- chlorine [Cmce]: DD-RSH-CAM theoretical electronic band gap 5.32 eV
- La₂O₆PbSr [R3̄], on the lattice of CaLa2PbO6: hybrid DFT (HSE06) onset of the high-absorption region (α ≥ 10/μm) 5.295 eV, reflectance at 589 nm 10.83 %, refractive index at a wavelength of 589 nm 1.981, optical extinction coefficient at a wavelength of 589 nm 0.000, refractive index at a wavelength of 193 nm 2.229, optical extinction coefficient at a wavelength of 193 nm 0.303